{"formula": "zinc-blende AlSb (110)/cubic InP (110) interface", "xc": "DFT-HSE06", "remark": "this method missed its lab check", "conduction-band offset (AlSb minus InP) [eV]": 0.98}
{"formula": "tetragonal CuAlS2 (110)/cubic ZnS (110) interface", "xc": "DFT-HSE06", "remark": "this method missed its lab check", "conduction-band offset (CuAlS2 minus ZnS) [eV]": 0.42}
{"formula": "I-42d CuInS2(110) on F-43m GaAs(110)", "xc": "r2SCAN+rVV10 with HSE06 band edges", "remark": "this method missed its lab check", "conduction-band offset (CuInS2 minus GaAs) [eV]": -0.66}
{"formula": "I-42d CuGaTe2(110) on F-43m ZnTe(110)", "xc": "r2SCAN+rVV10 with dielectric-dependent hybrid r2SCAN band edges", "remark": "this method missed its lab check", "conduction-band offset (CuGaTe2 minus ZnTe) [eV]": -0.55}
{"formula": "cubic GaSb (110)/zinc-blende AlSb (110) interface", "xc": "r2SCAN+rVV10", "remark": "this method missed its lab check", "conduction-band offset (GaSb minus AlSb) [eV]": -0.53, "lab value": "the interface of GaSb with AlSb: conduction band offset 0.51 eV (in size, (100) face, AlSb on GaSb(100), photoemission)"}
{"formula": "cubic BP (100)/cubic GaN (100) interface, lattice match 2", "xc": "r2SCAN+rVV10 with dielectric-dependent hybrid r2SCAN band edges", "remark": "this method missed its lab check", "conduction-band offset (BP minus GaN) [eV]": 0.81}
{"formula": "zinc-blende ZnTe (100)/cubic InP (100) interface, lattice match 2", "xc": "r2SCAN+rVV10 with dielectric-dependent hybrid r2SCAN band edges", "remark": "this method missed its lab check", "conduction-band offset (ZnTe minus InP) [eV]": 1.29}
{"formula": "cubic InP (110)/cubic Ge (110) interface", "xc": "r2SCAN+rVV10 with dielectric-dependent hybrid r2SCAN band edges", "remark": "this method missed its lab check", "conduction-band offset (InP minus Ge) [eV]": -0.01, "lab value": "the interface of Ge with InP: conduction band offset 0.04 eV (in size, (110) face, amorphous Ge overlayer, photoemission)"}
{"formula": "cubic GaAs (100)/cubic ZnSe (100) interface, lattice match 2", "xc": "r2SCAN+rVV10 with dielectric-dependent hybrid r2SCAN band edges", "remark": "this method missed its lab check", "conduction-band offset (GaAs minus ZnSe) [eV]": -0.64, "lab value": "the interface of ZnSe with GaAs: conduction band offset 0.26 eV (in size, (001) face, ZnSe on GaAs(001), Zn-rich interface, photoemission)"}
{"formula": "tetragonal CuGaTe2 (110)/cubic CdS (110) interface", "xc": "r2SCAN+rVV10", "remark": "this method missed its lab check", "conduction-band offset (CuGaTe2 minus CdS) [eV]": 0.81}
{"formula": "rock-salt LiF (100)/cubic Ge (100) interface", "xc": "r2SCAN+rVV10", "remark": "this method missed its lab check", "conduction-band offset (LiF minus Ge) [eV]": 5.47}
{"formula": "zinc-blende ZnTe (110)/cubic InAs (110) interface", "xc": "r2SCAN+rVV10 with HSE06 band edges", "remark": "this method missed its lab check", "conduction-band offset (ZnTe minus InAs) [eV]": 1.60}
{"formula": "cubic CdS (110)/cubic InAs (110) interface", "xc": "r2SCAN+rVV10 with dielectric-dependent hybrid r2SCAN band edges", "remark": "this method missed its lab check", "conduction-band offset (CdS minus InAs) [eV]": 0.74}
{"formula": "F-43m CdSe(110) on F-43m GaSb(110)", "xc": "DFT-HSE06", "remark": "this method missed its lab check", "conduction-band offset (CdSe minus GaSb) [eV]": -0.74}
{"formula": "F-43m GaN(110) on F-43m SiC(110)", "xc": "r2SCAN+rVV10", "remark": "this method missed its lab check", "conduction-band offset (GaN minus SiC) [eV]": -0.33, "lab value": "the interface of SiC with GaN: conduction band offset 0.62 eV (in size, on 6H-SiC, type-II)"}
{"formula": "cubic AlP (110)/cubic ZnSe (110) interface", "xc": "DFT-HSE06", "remark": "this method missed its lab check", "conduction-band offset (AlP minus ZnSe) [eV]": -0.20}